DFT results

compound	symmetry	case	method	remark	result
m-ZrO2(010) with TiN(001) top and bottom electrodes	-	Ti atom (bonded to 5 N at 2.08 to 2.14 Å and 1 O at 2.09 Å; bonded to the added O; 2.1 Å into the electrode from the electrode's outer plane) at O on N's site (in the electrode's outer plane) in a stack	PBEsol ΔSCF on r2SCAN geometries	atoms' shifts narrowly missed their lab check; one small model of the interface; the stack has a lower, rebuilt form; the stack's own moments are left out	core-level Ti 2p binding-energy shift (relative to the same atom without the defect) 0.12 eV; initial-state part of the Ti 2p shift (relative to the same atom without the defect) 0.18 eV; final-state (screening) part of the Ti 2p shift (relative to the same atom without the defect) -0.06 eV
4H-carborundum	-	complex formed by a B-on-C substitution and a B-on-Si substitution, 4H polytype, charge -1, Cs symmetry, local vibrational mode: the only one, mainly a stretch of C-B, in a phonon gap	PBEsol at r2SCAN's lattice	its lab check passed, but had no case like this	harmonic wavenumber 709 cm-1
freestanding (100)-oriented antipolar Pbca Hf0.5Zr0.5O2 thin film with a thickness of 6 cation layers	-	indexed on a 10.0 × 5.2 × 5.1 Å cell, Hf and Zr in alternate planes, at +3% biaxial strain, bare	r2SCAN+rVV10	not checked against measurements; it may have no barrier to the lower form; only metastable	surface stress along the cell's 5.21 Å edge (positive if tensile) -2.83 N/m; surface stress perpendicular to the cell's 5.21 Å edge (positive if tensile) -0.47 N/m; magnitude of the shear surface stress along the cell's 5.21 Å edge 0.00 N/m
hafnium(IV) oxide	Pca21, No. 29	S-on-O substitution, on the 4a site with 3 Hf + 1 O neighbours at a mean 2.21 Å, with the pure elements as reservoirs	DFT-HSE06	an unsure finite-size correction; not checked against measurements	formation energy with Fermi level at valence band top (charge +6) -4.48 eV